First-principles data

GFN1-xTB (tight binding) run on GeSi4C5 in R3m finished: volume = 11.5 Å³ per atom
DFT-PBE run on Na3SrYSe4 in P-43m, #215 (remark: without LO-TO splitting) finished: highest-frequency Γ mode without LO–TO splitting = 230 cm-1